First-principles data

crystal, symmetry, case, functional, result, expt.
monoclinic YCI, C2/m, "Sc-on-Y substitution (ScY), 25% Sc doping", r2SCAN+D3(BJ), D(E) averaged from about 0.4 eV below to about 0.4 eV above E_F 0.256 states/eV per atom, -
hexagonal CoPd, P-6m2, "(11-20) facet, 7.9 Å thin film", DFT-PBE, work function φ 4.42 eV, -
tetradymite (Bi2Te2S), R-3m, "sheet, 1 layer", DFT (LDA), harmonic mean of the directional hole effective masses 0.288 m0, -
monoclinic HfTiO4, P2/c, -, DFT-PBE, computed band gap 2.82 eV, "HfTiO4 (orthorhombic, Pbcn): optical gap 3.42 eV (nanostructure, nanocrystalline sputtered film, allowed indirect transition, optical transmission)"